{"compound": "Mo₂Nb₃", "space_group": "I4/mmm", "method": "PET-OMAD-S (machine-learned potential)", "elastic constant C44 [GPa]": 40.94, "Poisson's ratio (Hill average)": 0.367, "longitudinal speed of sound in a polycrystal [km/s]": 5.251, "transverse speed of sound in a polycrystal [km/s]": 2.404, "elastic Debye temperature [K]": 316.6, "experiment": "Nb0.6Mo0.4 (alloy, bcc, Im-3m): Debye temperature = 371 K (calorimetric)"}
{"compound": "ordered ZnSe₀.₈Te₀.₂", "space_group": "R3m", "method": "PET-OMAD-S (machine-learned potential)", "elastic constant C44 [GPa]": 22.77, "Poisson's ratio (Hill average)": 0.305, "longitudinal speed of sound in a polycrystal [km/s]": 4.135, "transverse speed of sound in a polycrystal [km/s]": 2.189, "elastic Debye temperature [K]": 254.5}
{"compound": "CdHgMgSe₃", "space_group": "P-4m2", "method": "PET-OMAD-S (machine-learned potential)", "elastic constant C44 [GPa]": 20.13, "Poisson's ratio (Hill average)": 0.373, "longitudinal speed of sound in a polycrystal [km/s]": 3.399, "transverse speed of sound in a polycrystal [km/s]": 1.530, "elastic Debye temperature [K]": 169.8}
{"compound": "CaCu₃Si", "space_group": "I4mm", "method": "PET-OMat-S (machine-learned potential)", "elastic constant C44 [GPa]": 25.28, "Poisson's ratio (Hill average)": 0.383, "longitudinal speed of sound in a polycrystal [km/s]": 4.634, "transverse speed of sound in a polycrystal [km/s]": 2.021, "elastic Debye temperature [K]": 266.6}
{"compound": "CdF₆ScTl", "space_group": "P312", "method": "PET-MAD-S 1.6 (machine-learned potential)", "elastic constant C44 [GPa]": 11.55, "Poisson's ratio (Hill average)": 0.353, "longitudinal speed of sound in a polycrystal [km/s]": 3.114, "transverse speed of sound in a polycrystal [km/s]": 1.485, "elastic Debye temperature [K]": 187.0}
{"compound": "AuCuAl2Te4", "space_group": "I-42m", "method": "PET-OMAD-S+D3(BJ) (machine-learned potential)", "elastic constant C44 [GPa]": 17.31, "Poisson's ratio (Hill average)": 0.398, "longitudinal speed of sound in a polycrystal [km/s]": 3.569, "transverse speed of sound in a polycrystal [km/s]": 1.470, "elastic Debye temperature [K]": 164.6}
{"compound": "BeS₄Zn₃", "space_group": "I-42m", "method": "PET-OMat-S+D3(BJ) (machine-learned potential)", "elastic constant C44 [GPa]": 53.79, "Poisson's ratio (Hill average)": 0.288, "longitudinal speed of sound in a polycrystal [km/s]": 5.889, "transverse speed of sound in a polycrystal [km/s]": 3.212, "elastic Debye temperature [K]": 407.6}
{"compound": "CMn₈N", "space_group": "Fm-3m", "method": "DFT (PBEsol)", "remark": "doubtful", "elastic constant C44 [GPa]": 135.8, "largest spin moment on one atom [μB]": 3.118, "Poisson's ratio (Hill average)": 0.218, "longitudinal speed of sound in a polycrystal [km/s]": 7.821, "transverse speed of sound in a polycrystal [km/s]": 4.697, "elastic Debye temperature [K]": 714.4}
{"compound": "LiO₄PZn", "space_group": "I-4", "method": "PET-OMAD-S+D3(BJ) (machine-learned potential)", "elastic constant C44 [GPa]": 37.79, "Poisson's ratio (Hill average)": 0.340, "longitudinal speed of sound in a polycrystal [km/s]": 5.443, "transverse speed of sound in a polycrystal [km/s]": 2.679, "elastic Debye temperature [K]": 396.4}
{"compound": "SnGe4Si", "space_group": "P3m1", "method": "PET-OMAD-S (machine-learned potential)", "elastic constant C44 [GPa]": 27.23, "Poisson's ratio (Hill average)": 0.278, "Vickers hardness (empirical estimate) [GPa]": 4.832, "longitudinal speed of sound in a polycrystal [km/s]": 4.548, "transverse speed of sound in a polycrystal [km/s]": 2.524, "elastic Debye temperature [K]": 289.8}
{"compound": "Cl₂FrK₂ORb", "space_group": "I4mm", "method": "PET-MAD-S 1.6 (machine-learned potential)", "elastic constant C44 [GPa]": 5.38, "Poisson's ratio (Hill average)": 0.276, "longitudinal speed of sound in a polycrystal [km/s]": 2.774, "transverse speed of sound in a polycrystal [km/s]": 1.543, "elastic Debye temperature [K]": 158.8}
{"compound": "Mg2PtAg", "space_group": "Fm-3m", "method": "r2SCAN meta-GGA", "elastic constant C44 [GPa]": 65.19, "Poisson's ratio (Hill average)": 0.338, "longitudinal speed of sound in a polycrystal [km/s]": 4.120, "transverse speed of sound in a polycrystal [km/s]": 2.037, "elastic Debye temperature [K]": 267.2}
{"compound": "Mg₂S₇Zn₅", "space_group": "R3m", "method": "PET-OMat-S (machine-learned potential)", "elastic constant C44 [GPa]": 23.32, "Poisson's ratio (Hill average)": 0.308, "longitudinal speed of sound in a polycrystal [km/s]": 5.505, "transverse speed of sound in a polycrystal [km/s]": 2.900, "elastic Debye temperature [K]": 349.8}
{"compound": "Zn6S2Se3Te", "space_group": "P3m1", "method": "Stillinger-Weber (force field)", "elastic constant C44 [GPa]": 29.89, "Poisson's ratio (Hill average)": 0.322, "longitudinal speed of sound in a polycrystal [km/s]": 5.170, "transverse speed of sound in a polycrystal [km/s]": 2.652, "elastic Debye temperature [K]": 310.9}
{"compound": "As₄CdMgSn₂", "space_group": "I-4", "method": "DFT (PBEsol)", "elastic constant C44 [GPa]": 30.66, "Poisson's ratio (Hill average)": 0.314, "longitudinal speed of sound in a polycrystal [km/s]": 4.040, "transverse speed of sound in a polycrystal [km/s]": 2.104, "elastic Debye temperature [K]": 231.6}
{"compound": "Cu₂MnSe₄Si", "space_group": "I-42m", "method": "LC-ωPBE", "elastic constant C44 [GPa]": 37.51, "largest spin moment on one atom [μB]": 4.548, "Poisson's ratio (Hill average)": 0.331, "longitudinal speed of sound in a polycrystal [km/s]": 4.662, "transverse speed of sound in a polycrystal [km/s]": 2.341, "elastic Debye temperature [K]": 282.1}